Computed values

Calculations on the reaction W((CH3)3CN)2(N(CH3)2)* → W((CH3)3CN)2* + N(CH3)2* on Si-terminated tetragonal WSi2(112) with rev-vdW-DF2 (remark: the barrier may be too low, as DFT didn't follow the whole path) yield a W-N bond length in the transition state (breaking bond) of 2.91 angstrom, a magnitude of the imaginary vibrational wavenumber at the saddle point, slab kept rigid of 49 cm^-1, a q_Bader(ads) at the TS of -1.01 e and a ZPE correction to the forward barrier of -0.06 eV.
With rev-vdW-DF2, we obtain for the reaction WO(N(CH3)2)* → WO* + N(CH3)2* on W(110) a W-N bond length in the transition state (breaking bond) of 3.00 angstrom, a magnitude of the imaginary vibrational wavenumber at the saddle point, slab kept rigid of 203 cm^-1, a q_Bader(ads) at the TS of -1.02 e and a ZPE correction to the forward barrier of -0.05 eV.